Computed values

Crystal & System & Method & Remark & Result \\
\hline
a free-standing (100) film of 6 cation layers cut from antipolar orthorhombic (Pbca) Hf0.5Zr0.5O2 & indexed on a 10.0 × 5.2 × 5.1 Å cell, Hf and Zr in alternate planes, with 2 × (O replaced by NH) on each face per 27 Å² cell & r2SCAN+rVV10 & not checked against measurements & bulk-referenced out-of-plane strain between cation planes 1 and 2 (labeled from the surface, two-face average) -5.5 %; bulk-referenced out-of-plane strain between cation planes 2 and 3 (labeled from the surface, two-face average) -0.3 %; bulk-referenced out-of-plane strain between cation planes 3 and 4 (labeled from the surface, two-face average) -0.2 % \\
free-standing (111) slab of nonpolar orthorhombic (Pbcn) HfO2 with 5 cation layers & orientation given for a 4.9 × 5.7 × 5.2 Å bulk cell, top and bottom each with 2 × (O exchanged for 2 F) per 48 Å² & r2SCAN+rVV10 & not checked against measurements & bulk-referenced out-of-plane strain between cation planes 1 and 2 (labeled from the surface, two-face average) 0.5 %; bulk-referenced out-of-plane strain between cation planes 2 and 3 (labeled from the surface, two-face average) 0.1 % \\
free-standing (010) slab of monoclinic (P21/c) ZrO2 with 6 cation layers & each face losing 1 O per 27 Å² and gaining 2 F for every O lost & r2SCAN+rVV10 & not checked against measurements & bulk-referenced out-of-plane strain between cation planes 1 and 2 (labeled from the surface, two-face average) 0.0 %; bulk-referenced out-of-plane strain between cation planes 2 and 3 (labeled from the surface, two-face average) 0.4 %; bulk-referenced out-of-plane strain between cation planes 3 and 4 (labeled from the surface, two-face average) -0.1 % \\
free-standing α-PbO2-type (Pbcn) TiO2(100) slab with 5 cation layers & Miller indices referred to a 4.5 × 5.5 × 4.9 Å cell, clean surface & r2SCAN+rVV10 & this method missed its lab check & bulk-referenced out-of-plane strain between cation planes 1 and 2 (labeled from the surface, two-face average) -1.3 %; bulk-referenced out-of-plane strain between cation planes 2 and 3 (labeled from the surface, two-face average) -0.5 % \\